* amorphous mixed oxide of indium, gallium and zinc in the atomic proportions 10:1:1, O atom (bonded to 3 In; 3.56 Å from the defect) at interstitial H (charge -1; as H on metal; nearest metals Zn at 1.9 Å, Ga at 2.0 Å, In at 2.1 Å, In at 3.1 Å and In at 3.1 Å): HSE06 on r2SCAN geometries (remark: such values missed their lab check; a learned potential made the glass; usually not the lowest form at this charge) ¹⁷O quadrupole coupling constant (C_Q) 5.70 MHz
* amorphous mixed oxide of indium, gallium and zinc in the atomic proportions 1:4:1, O atom (of a hydroxyl; neighbours Ga at 1.85 Å (which has 4 O), Ga at 2.10 Å (5 O), In at 2.37 Å (5 O); H at 1.014 Å; 1.01 Å from the defect) at interstitial H (charge -1; as a hydroxyl; nearest metals Ga at 2.2 Å, Ga at 2.7 Å, Ga at 2.7 Å, Ga at 2.8 Å and In at 3.0 Å): HSE06 on r2SCAN geometries (remark: such values missed their lab check; a learned potential made the glass; metals trap two of the electrons, and in HSE06 such forms are almost never as stable as charge +1; includes a lasting rearrangement of the glass) ¹⁷O quadrupole coupling constant (C_Q) 4.89 MHz, asymmetry ηQ of the quadrupole coupling tensor 0.55
* amorphous In-Zn oxide (In:Zn = 1:2), O atom (bonded to 1 In and 3 Zn; 3.64 Å from the defect) at interstitial H (charge -1; as H on metal; nearest metals Zn at 1.8 Å, In at 2.0 Å, In at 2.1 Å, Zn at 2.9 Å and Zn at 2.9 Å): LAK on r2SCAN geometries (remark: such values missed their lab check; a learned potential made the glass; usually not the lowest form at this charge; includes a lasting rearrangement of the glass; the sign means little, as η is near 1) ¹⁷O quadrupole coupling constant (C_Q) -2.09 MHz
* amorphous Ga-Zn-O with Ga:Zn = 5:1, O atom (bonded to 3 Ga; 3.17 Å from the defect) (the higher in coupling of 2 such) at an O vacancy (charge +2; the missing O was bonded to 3 Ga; nearest metals Ga at 1.9 Å, Ga at 2.8 Å, Ga at 2.9 Å, Ga at 3.1 Å and Ga at 3.6 Å): LAK on r2SCAN geometries (remark: such values missed their lab check; a learned potential made the glass; includes a lasting rearrangement of the glass) ¹⁷O quadrupole coupling constant (C_Q) 6.04 MHz
* amorphous Ga-Zn-O with Ga:Zn = 1:1, O atom (bonded to 1 Ga and 3 Zn; 3.37 Å from the defect) at an O vacancy (charge 0; the missing O was bonded to 2 Ga and 1 Zn; nearest metals Zn at 1.5 Å, Ga at 1.6 Å, Ga at 2.5 Å, Zn at 3.0 Å and Ga at 3.3 Å): LAK on r2SCAN geometries (remark: such values missed their lab check; a learned potential made the glass; the sign means little, as η is near 1) ¹⁷O quadrupole coupling constant (C_Q) -2.22 MHz
* amorphous In-Ga-Zn oxide (In:Ga:Zn = 3:2:1), O atom (bonded to 1 In and 2 Ga; 2.66 Å from the defect) at an O vacancy holding two H (charge 0; as two H on metals; the missing O was bonded to 2 In and 1 Ga; nearest metals Ga at 2.0 Å, In at 2.0 Å, In at 2.2 Å, Ga at 3.2 Å and Ga at 3.4 Å): DFT (r2SCAN) (remark: such values missed their lab check; a learned potential made the glass) ¹⁷O quadrupole coupling constant (C_Q) 5.53 MHz, asymmetry ηQ of the quadrupole coupling tensor 0.32
* amorphous Ga-Zn oxide (Ga:Zn = 1:2), O atom (bonded to 1 Ga and 3 Zn at 1.89 to 2.11 Å), defect-free, quenched sample 6: DFT (r2SCAN) (remark: such values missed their lab check; a learned potential made the glass) ¹⁷O quadrupole coupling constant (C_Q) -2.33 MHz, asymmetry ηQ of the quadrupole coupling tensor 0.38
* amorphous In-Zn oxide (In:Zn = 1:1), O atom (bonded to 4 Zn; 2.75 Å from the defect) at an O vacancy (charge 0; the missing O was bonded to 1 In and 2 Zn; nearest metals Zn at 1.7 Å, In at 1.8 Å, Zn at 2.3 Å, Zn at 3.4 Å and Zn at 3.5 Å): DFT (r2SCAN) (remark: such values missed their lab check; a learned potential made the glass; the structure isn't a minimum in HSE06) ¹⁷O quadrupole coupling constant (C_Q) 3.27 MHz, asymmetry ηQ of the quadrupole coupling tensor 0.53
* amorphous In-Ga-O with In:Ga = 1:2, O atom (bonded to 1 In and 2 Ga at 1.84 to 2.15 Å) (the lower in coupling of 2 such), sample 7, generated by quenching, no defect introduced: DFT (r2SCAN) (remark: such values missed their lab check; a learned potential made the glass) ¹⁷O quadrupole coupling constant (C_Q) 4.91 MHz, asymmetry ηQ of the quadrupole coupling tensor 0.23
* amorphous Ga2O3, O atom (bonded to 3 Ga at 1.86 to 1.95 Å) (the lower in coupling of 2 such), defect-free, quenched sample 6: HSE06 on r2SCAN geometries (remark: such values missed their lab check; a learned potential made the glass) ¹⁷O quadrupole coupling constant (C_Q) 6.27 MHz
* amorphous InGaZnO4 of low density (5.53 g/cm³), O atom (bonded to 1 In, 1 Ga and 1 Zn; 2.57 Å from the defect) at an O vacancy holding two H (charge 0; as two H on metals; the missing O was bonded to 3 In and 1 Ga; nearest metals Ga at 1.9 Å, In at 2.3 Å, In at 2.4 Å, In at 2.8 Å and Zn at 3.3 Å): HSE06 on r2SCAN geometries (remark: such values missed their lab check; a learned potential made the glass; includes a lasting rearrangement of the glass) ¹⁷O quadrupole coupling constant (C_Q) 5.08 MHz
* amorphous In-Zn-O with In:Zn = 1:3, O atom (bonded to 2 In and 2 Zn; 3.05 Å from the defect) at an O vacancy (charge +2; the missing O was bonded to 4 Zn; nearest metals Zn at 2.2 Å, Zn at 2.4 Å, Zn at 2.5 Å, Zn at 2.8 Å and Zn at 3.5 Å): DFT (r2SCAN) (remark: such values missed their lab check; a learned potential made the glass) ¹⁷O quadrupole coupling constant (C_Q) 2.85 MHz, asymmetry ηQ of the quadrupole coupling tensor 0.72
* amorphous In-Ga oxide (In:Ga = 2:1), O atom (bonded to 3 In; 3.75 Å from the defect) at interstitial H (charge -1; as a hydroxyl; nearest metals Ga at 2.4 Å, In at 2.5 Å, In at 2.7 Å, In at 2.9 Å and In at 3.0 Å): DFT (r2SCAN) (remark: such values missed their lab check; a learned potential made the glass; the structure isn't a minimum in HSE06; it may ionize in a larger cell; metals trap two of the electrons, and in HSE06 such forms are almost never as stable as charge +1) ¹⁷O quadrupole coupling constant (C_Q) 5.71 MHz, asymmetry ηQ of the quadrupole coupling tensor 0.20
* amorphous In-Ga-Zn oxide (In:Ga:Zn = 2:3:1), O atom (bonded to 2 In and 2 Ga at 1.92 to 2.26 Å), defect-free, quenched sample 7: DFT (r2SCAN) (remark: such values missed their lab check; a learned potential made the glass) ¹⁷O quadrupole coupling constant (C_Q) -1.16 MHz, asymmetry ηQ of the quadrupole coupling tensor 0.54
* amorphous Ga-Zn-O with Ga:Zn = 1:5, O atom (bonded to 1 Ga and 3 Zn; 3.52 Å from the defect) at an O vacancy (charge 0; the missing O was bonded to 4 Zn; nearest metals Zn at 1.5 Å, Zn at 1.8 Å, Zn at 1.9 Å, Zn at 2.5 Å and Zn at 3.3 Å): DFT (r2SCAN) (remark: such values missed their lab check; a learned potential made the glass) ¹⁷O quadrupole coupling constant (C_Q) 3.12 MHz, asymmetry ηQ of the quadrupole coupling tensor 0.69
* amorphous Ga-Zn oxide (Ga:Zn = 2:1), O atom (bonded to 2 Ga and 2 Zn at 1.91 to 2.08 Å), defect-free, quenched sample 5: DFT (r2SCAN) (remark: such values missed their lab check; a learned potential made the glass; the sign means little, as η is near 1) ¹⁷O quadrupole coupling constant (C_Q) 1.95 MHz, asymmetry ηQ of the quadrupole coupling tensor 0.98
* amorphous In-Ga-Zn oxide (In:Ga:Zn = 1:1:2), O atom (bonded to 1 Ga and 3 Zn; 2.45 Å from the defect) at an O vacancy holding one H (charge +1; as H on metal; the missing O was bonded to 1 Ga and 3 Zn; nearest metals Zn at 1.8 Å, Zn at 1.8 Å, Zn at 2.2 Å, Ga at 2.7 Å and Zn at 3.3 Å): HSE06 on r2SCAN geometries (remark: such values missed their lab check; a learned potential made the glass) ¹⁷O quadrupole coupling constant (C_Q) -2.07 MHz
* amorphous mixed oxide of indium, gallium and zinc in the atomic proportions 4:1:1, O atom (bonded to 1 In, 1 Ga and 1 Zn; 3.25 Å from the defect) at an O vacancy holding one H (charge +1; as H on metal; the missing O was bonded to 2 In, 1 Ga and 1 Zn; nearest metals Ga at 1.6 Å, Zn at 2.1 Å, In at 2.4 Å, In at 2.5 Å and Ga at 3.2 Å): LAK on r2SCAN geometries (remark: such values missed their lab check; a learned potential made the glass) ¹⁷O quadrupole coupling constant (C_Q) 4.85 MHz
* amorphous In-Zn-O with In:Zn = 2:1, O atom (bonded to 2 In and 2 Zn at 2.00 to 2.19 Å), sample 5, generated by quenching, no defect introduced: DFT (r2SCAN) (remark: such values missed their lab check; a learned potential made the glass) ¹⁷O quadrupole coupling constant (C_Q) 2.62 MHz, asymmetry ηQ of the quadrupole coupling tensor 0.45
* amorphous mixed oxide of indium, gallium and zinc in the atomic proportions 1:3:6, O atom (bonded to 1 Ga and 2 Zn; 3.03 Å from the defect) at an O vacancy (charge 0; the missing O was bonded to 4 Zn; nearest metals Zn at 1.6 Å, Zn at 1.8 Å, Zn at 1.9 Å, Zn at 2.6 Å and Ga at 3.5 Å): HSE06 on r2SCAN geometries (remark: such values missed their lab check; a learned potential made the glass) ¹⁷O quadrupole coupling constant (C_Q) 4.77 MHz
* amorphous In-Ga-Zn oxide (In:Ga:Zn = 3:1:2), O atom (bonded to 2 In, 1 Ga and 1 Zn; to 3 In and 1 Ga without the defect; 2.16 Å from the defect) at an O vacancy with one H 3.6 Å away (charge -1; as H on metal; the missing O was bonded to 3 In and 1 Ga; the metals nearest to the vacant site are Zn at 1.5 Å, Ga at 1.6 Å, In at 2.5 Å, Zn at 2.8 Å and Zn at 3.5 Å): LAK on r2SCAN geometries (remark: such values missed their lab check; a learned potential made the glass; it may ionize in a larger cell; metals trap two of the electrons, and in HSE06 such forms are almost never as stable as charge +1) ¹⁷O quadrupole coupling constant (C_Q) 3.41 MHz
* amorphous mixed oxide of indium, gallium and zinc in the atomic proportions 3:1:1, O atom (bonded to 2 In and 1 Ga; 2.55 Å from the defect) at an O vacancy holding two H (charge 0; as two H on metals; the missing O was bonded to 3 In and 1 Zn; nearest metals In at 2.1 Å, In at 2.1 Å, Zn at 2.3 Å, In at 2.5 Å and Zn at 2.9 Å): DFT (r2SCAN) (remark: such values missed their lab check; a learned potential made the glass) ¹⁷O quadrupole coupling constant (C_Q) 4.98 MHz, asymmetry ηQ of the quadrupole coupling tensor 0.52
* amorphous In-Ga-O with In:Ga = 1:1, O atom (bonded to 2 In and 1 Ga; 3.31 Å from the defect) at two interstitial H from a split H2 (charge 0; as one H on metal and a hydroxyl; the metals nearest to either H are In at 1.8 Å, Ga at 2.3 Å, In at 2.7 Å, In at 2.7 Å and In at 2.8 Å): DFT (r2SCAN) (remark: such values missed their lab check; a learned potential made the glass) ¹⁷O quadrupole coupling constant (C_Q) 7.27 MHz, asymmetry ηQ of the quadrupole coupling tensor 0.25
* amorphous In-Ga oxide (In:Ga = 1:5), O atom (bonded to 3 Ga; 2.85 Å from the defect) at interstitial H (charge +1; as a hydroxyl; nearest metals Ga at 2.3 Å, Ga at 2.5 Å, Ga at 2.6 Å, Ga at 3.0 Å and Ga at 3.2 Å): HSE06 on r2SCAN geometries (remark: such values missed their lab check; a learned potential made the glass) ¹⁷O quadrupole coupling constant (C_Q) 5.69 MHz